* TiGe2O6 (C222): MACE-MPA-0 (machine-learned potential) formation energy per atom -2.24 eV atom⁻¹
* Cd3Hg2Zn2Te7 (R3m, no. 160): PBE formation energy per atom -0.36 eV atom⁻¹
* InSbTe3 (R3m, no. 160): MACE-MPA-0 (machine-learned potential) (remark: doubtful: it includes the strain energy of another functional's geometry) formation energy per atom -0.21 eV atom⁻¹
* HfZrTi2VN5 (Imm2, no. 44): PBEsol formation energy per atom -1.70 eV atom⁻¹
* MnCoAs (P-62m, no. 189): PBE (remark: doubtful) formation energy per atom -0.27 eV atom⁻¹
* ordered InSe0.625S0.375 (Cm, no. 8): PET-OMAD-S+D3(BJ) (machine-learned potential) formation energy per atom -0.49 eV atom⁻¹
* Al5InAs2P4 (P1, no. 1): PBE (remark: doubtful: it includes the strain energy of another functional's geometry) formation energy per atom -0.52 eV atom⁻¹
* ordered PbS0.5Se0.5 (P4mm, no. 99): PBEsol formation energy per atom -0.54 eV atom⁻¹
* ordered AlSb0.4As0.6 (Cm, no. 8): PW91 (remark: doubtful: it includes the strain energy of another functional's geometry) formation energy per atom -0.38 eV atom⁻¹
* Si2CGe (P3m1): MS2 (remark: doubtful: it includes the strain energy of another functional's geometry) formation energy per atom 0.43 eV atom⁻¹
* FeB-type TiSi (Pnma, no. 62): PBEsol (remark: doubtful: it includes the strain energy of another functional's geometry) formation energy per atom -0.85 eV atom⁻¹ [experiment: formation enthalpy -39.2 kcal/mol, or -0.85 eV/atom (orthorhombic)]
* MgZn2O3 (Cm, no. 8): PBE formation energy per atom -1.85 eV atom⁻¹
* SnSi3 (P-3m1): revTPSS (remark: doubtful: it includes the strain energy of another functional's geometry) formation energy per atom 0.16 eV atom⁻¹
* AuCuSn8 (C222, no. 21): PBE formation energy per atom -0.03 eV atom⁻¹
* Cd2HgZn3Se3Te3 (P31m, no. 157): PET-OMAD-S+D3(BJ) (machine-learned potential) formation energy per atom -0.30 eV atom⁻¹
* GeSb2SeTe3 (R3m, no. 160): PBE (remark: doubtful: it includes the strain energy of another functional's geometry) formation energy per atom -0.18 eV atom⁻¹